Computed values

Formula  Symmetry  Theory  ε∞ (r2SCAN)
SnHfBa2O6  Fm-3m  DFT-r2SCAN  4.19
ThGeO4  I41/amd  DFT-r2SCAN  3.73
CdGeN2  I-42d  DFT-r2SCAN  6.11
Tl2AuNbO4  Amm2  DFT-r2SCAN  6.89
BiAcBa2O6  Fm-3m  DFT-r2SCAN  4.34
Na2H2S3O10F2  P1  DFT-r2SCAN  2.03
InScRb2Cl6  Fm-3m  DFT-r2SCAN  3.26
NaSbF6  Fm-3m  DFT-r2SCAN  1.71
LiAlF4  I-4m2  DFT-r2SCAN  1.85
BaBOF3  P2_1/c  DFT-r2SCAN  2.42
ScB2CO6  P1  DFT-r2SCAN  3.03
SrO2  P6_3/mmc  DFT-r2SCAN  2.75
CdCu2SiS4  I-42m  DFT-r2SCAN  6.74
K2As  R-3m  DFT-r2SCAN  6.52
Cs2P4O11  P1  DFT-r2SCAN  2.23
Li2LuScO4  P2/c  DFT-r2SCAN  3.82
Al2Si2O9H4  P1  DFT-r2SCAN  2.47
AgLuSe2  P2_12_12_1  DFT-r2SCAN  7.75
LiCaAlF6  P312  DFT-r2SCAN  1.98
MgAg2GeS4  I-42m  DFT-r2SCAN  5.78
Ca3AsHCl2  P4/mmm  DFT-r2SCAN  4.13
Tl2SeCl4  P4/mmm  DFT-r2SCAN  4.00
MgTl2O4  Imma  DFT-r2SCAN  6.54
CaCu2S2  P-3m1  DFT-r2SCAN  7.29